Simulation summary

With PBE, we obtain for In2AlN3 (#156) ((0001) biaxial strain, ε_∥ = +2%, ε_⊥ = 0) a strain energy of 10.18 meV/atom and a mean in-plane normal stress in the tension-positive convention of 5.983 GPa. Calculations on AlBNP (#187) (+1% strain applied along the [11-20] axis) with PBE+D3(BJ) yield a strain energy of 1.638 meV/atom and a stress along the uniaxial loading direction (positive for tension) of 3.797 GPa.